{"compound": "SiO2 on Si0.75Ge0.25(001) with the in-plane lattice parameter of the Si0.75Ge0.25 fixed to that of Si", "system": "Si dangling bond (backed by two Si and one Ge, a centre of the Pb family) near the interface, 0.9 Å into the Si0.75Ge0.25 from interface 1, total charge 0, reaction: Si-H + H2S → Si-SH + H2", "method": "RPBE", "remark": "one path at one site in one model; not checked against measurements", "saddle-point energy measured from the neutral passivated site and a gas-phase H2S molecule at infinite separation [eV]": 2.71}